When Zr on the Ca site (Zr_Ca) in InZnCaBa in F-43m (1 of 8 replaced) is calculated with GGA-PBEsol (remark: doubtful), the energy of substitution is 1.09 eV. When Cd on the Tl site (Cd_Tl) in Tl₂Li₅ in R-3m (1 of 8 replaced) is calculated with GGA-PBEsol, the energy of substitution is 0.30 eV. We ran r²SCAN on Mo on the Nb site (Mo_Nb) in Ru₃Nb₂Ca in P4/mmm (1 of 8 replaced) and found that its energy of substitution is 1.44 eV. We ran optPBE-vdW on Br on the Te site (Br_Te) (site 1 of 2) in Zn₄S₂SeTe in P3m1 (1 of 8 replaced) (remark: doubtful: it includes the strain energy of another functional's geometry) and found that its energy of substitution is -0.02 eV. We ran r²SCAN on Ni on the Cu site (Ni_Cu) in CuPt₆Hf in P4/mmm (1 of 4 replaced) and found that its energy of substitution is 0.18 eV. When O on the S site (O_S) (6-fold site) in HfBaS₃ in Cmmm (1 of 18 replaced) is calculated with MACE-MPA-0+D3(BJ) (machine-learned potential), the energy of substitution is -3.07 eV. We ran r²SCAN on vanadium on the Mo site (site 1 of 2) in Mo₂AlLiO₈ in P-1 (1 of 8 replaced) and found that its energy of substitution is 1.04 eV. When Bi on the Te site (Bi_Te) in MoWSe₃Te in P-3m1 (1 of 8 replaced) is calculated with PET-OMat-S+D3(BJ) (machine-learned potential), the energy of substitution is 1.09 eV. We ran r2SCAN+rVV10+SOC on Cd on the Al site (Cd_Al) in AlIn₃PAs₃ in Pm (1 of 4 replaced) (remark: doubtful: it includes the strain energy of another functional's geometry) and found that its energy of substitution is 1.40 eV. When Zn on the Cu site (Zn_Cu) in Cu₂K₃RbAs₂ in Pm (1 of 8 replaced) is calculated with HSE (remark: doubtful: it includes the strain energy of another functional's geometry), the energy of substitution is 0.90 eV. When Sb on the Sn site (Sb_Sn) (site 4 of 5) in Sn₇Ge₂Si₇ in P2 (1 of 14 replaced) is calculated with DFT-LDA (remark: doubtful: it includes the strain energy of another functional's geometry), the energy of substitution is 0.63 eV. We ran SOGGA on Bi on the Ge site (Bi_Ge) (next to 4 Si) in SiGe in P-4m2 (1 of 32 replaced) (remark: doubtful: it includes the strain energy of another functional's geometry) and found that its energy of substitution is 1.35 eV. We ran optB88-vdW on Ir on the Co site (Ir_Co) in CuCo₄Nb in F-43m (1 of 16 replaced) (remark: doubtful: it includes the strain energy of another functional's geometry) and found that its energy of substitution is -0.05 eV. We ran rVV10 on I on the Se site (I_Se) (site 3 of 4) in ReMo₃S₄Se₄ in P3m1 (1 of 12 replaced) and found that its energy of substitution is 1.31 eV. When Pb on the In site (Pb_In) (site 2 of 2) in Al₃In₄Sb₇ in Imm2 (1 of 8 replaced) is calculated with r2SCAN+rVV10+SOC (remark: doubtful: it includes the strain energy of another functional's geometry), the energy of substitution is 1.22 eV. We ran r²SCAN on Ni on the Ir site (Ni_Ir) in PdIrLa₂ in Fm-3m (1 of 8 replaced) and found that its energy of substitution is 1.11 eV. When Si on the Ga site (Si_Ga) (site 2 of 4) in Ga₄In₂P₅As in P3m1 (1 of 16 replaced) is calculated with PET-OMat-S (machine-learned potential), the energy of substitution is 1.00 eV. We ran r²SCAN on Sr on the Ba site (Sr_Ba) in Sn₃CuPd₄Ba₂ in P-4m2 (1 of 8 replaced) and found that its energy of substitution is -0.07 eV. When Ni on the Rh site (Ni_Rh) (11-fold site) in Rh₆SrSb₃As in P-6m2 (1 of 18 replaced) is calculated with WC (remark: doubtful: it includes the strain energy of another functional's geometry), the energy of substitution is 0.68 eV. We ran r2SCAN+D3(BJ) on In substituting for Sn (site 2 of 3) in VSn3S6Se2 in P2/m (1 in 6) and found that its energy of substitution is 0.21 eV. We ran MACE-MPA-0 (machine-learned potential) on Al substituting for P in Cu3PS4 in Pmn21 (1 in 4) and found that its energy of substitution is -2.10 eV. When vanadium on the Cu site in T′-phase CuLa₂O₄ (1 of 5 replaced) is calculated with optB88-vdW (remark: doubtful: it includes the strain energy of another functional's geometry), the energy of substitution is -3.90 eV. We ran r2SCAN+SOC on Cl on the C site (Cl_C) (site 1 of 2) in NbHf₄C₂N₃ in Cm (1 of 6 replaced) (remark: doubtful: it includes the strain energy of another functional's geometry) and found that its energy of substitution is 3.35 eV. We ran r2SCAN+SOC on In substituting for Ga (5-fold site) in La2Au4ZnGa3 in P-4m2 (1 in 12) (remark: doubtful: it includes the strain energy of another functional's geometry) and found that its energy of substitution is 0.27 eV.